Compound & Space group & System & Method & Result \\
\hline
(1 0 0) CaGa$_2$PdPt surface & No. 129 & 6.1 Å film & DFT (LDA) & calculated bandgap 0.00 eV \\
Sn2Ge3Se4Te & Cm & - & PET-MAD-S 1.6 (machine-learned potential) & lowest q = 0 optical phonon frequency ν$_{opt}$ (minus sign if imaginary) 48.69 cm⁻¹ \\